First-principles data

In substituting for Ga in MgPt5Ga (P4/mmm) (1 in 4) was studied in r²SCAN, where its lattice parameter along the a axis equals 3.908 Å, its c lattice constant equals 7.451 Å, its average distance from the dopant site to its 8 nearest neighbors equals 2.671 Å and its ΔV/V (per-atom volumes) equals 2.219 %. Within HSE, Cl substituting for S (site 7 of 7) in MgZn6S7 (R3m) (1 in 21) (remark: doubtful: it includes the strain energy of another functional's geometry) is found to have a substitutional energy of 2.04 eV. The (0 1 0) surface of La2LiO3H (Immm, no. 71) (film 7.5 angstroms in thickness) was studied in HSE, where its electron affinity equals 1.13 eV. Within optPBE-vdW, a neutral H interstitial in Zn13Al2 (R-3m) (30-atom cell) is found to have an electronic DOS in a window of about ±0.4 eV centered on the Fermi energy of 0.278 states/eV per atom. Within HSE, Ta3Zr2Ge4 (P2_1/c, no. 14) is found to have an electronic DOS in a window of about ±0.4 eV centered on the Fermi energy of 0.293 states/eV per atom. Within r2SCAN+D3(BJ)+SOC, the (1 1 0) surface of In5YLa4 (P4/mmm, no. 123) (film 8.1 angstroms in thickness) (remark: doubtful: it includes the strain energy of another functional's geometry) is found to have a surface energy σ of 1.05 J/m^2. Ti4IrAg (P4/mmm) was studied in r²SCAN, where its electronic DOS in a window of about ±0.4 eV centered on the Fermi energy equals 0.514 states/eV per atom. Within r²SCAN, SrZnBiF (P4/nmm) is found to have a lattice parameter along the a axis of 4.369 Å and a c lattice constant of 9.546 Å. Within LDA, the (1 0 0) surface of GaNi2Ti2 (P4/mbm, no. 127) (film 10.0 angstroms in thickness) is found to have a work function Φ of 3.80 eV. The (110) surface of Sc5IrNi4 (P4/mmm) (8.8 Å film) was studied in r2SCAN+rVV10, where its electronic DOS in a window of about ±0.2 eV centered on the Fermi energy equals 0.521 states/eV per atom. The (10-11) surface of HfAuN (R-3m) (12.1 Å film) was studied in HISS (remark: doubtful: the cells may differ in a second way, such as a distortion that only some of them made, so their differences needn't come from the stated change), where its VBM depth below vacuum equals 4.86 eV. A (110) film of PbSbO2I (about 11 Å thick (on the ordered crystal's own axes), with Br for the outermost I) was studied in HISS, where its electron affinity equals 3.09 eV. Within HISS, a (010)-cut slab of SnNi2Y2 (thickness ~11 Å, Au replacing the outermost Ni atoms) is found to have a work function Φ of 4.12 eV. Within GGA-PBEsol, a vanadium-on-Sr substitution in tetragonal CuSrO2 (substituted fraction x = 1/8) (remark: doubtful) is found to have a substitutional energy of 2.18 eV. Neutral In on the Ag site in In3AgLa2 (P3m1, no. 156) (36-atom supercell, referenced to the pure elements) was studied in r²SCAN, where its formation enthalpy equals -0.15 eV. The (0 0 1) surface of IrAsTe (P2_13, no. 198) (film 9.2 angstroms in thickness) was studied in HSE, where its electron affinity equals 4.51 eV.